Simulation summary

PBE0 predicts that ZrGeSi4N8 [Pm] (remark: doubtful: it includes the strain energy of another functional's geometry) has a formation energy referenced to the Pm phases of GeSi₂N₄ and ZrSi₂N₄ of 28.16 meV/atom.